First-principles data

According to r²SCAN, ZrPtAl5 in P4/mmm has an ε″ (interband, 0.5 eV) of 42, an ε″ (interband, 0.75 eV) of 33, an ε″ (interband, 1 eV) of 20, an ε″ (interband, 1.25 eV) of 24, an ε″ (interband, 1.5 eV) of 20 and an ε″ (interband, 2 eV) of 17.
At the r²SCAN level, Hf2Rh in Fd-3m shows a NN Hf–Rh separation of 2.70 Å.
According to r2SCAN+rVV10, C₃₀H₂₄Cl₂CuN₄O₂ in No. 2 has a local magnetic moment on Cu of 0.58 μB and a local magnetic moment on Cl of 0.09 μB.
According to r²SCAN, ScAuAl2 in P4/mmm has an E_f of -0.59 eV per atom.